Computed values

[r²SCAN+rVV10] C14H8N2 in No. 15: effective electron mass along c* = 3.5 mₑ, electron effective mass along the b axis = 3.8 mₑ, m_e*[100] = 18 mₑ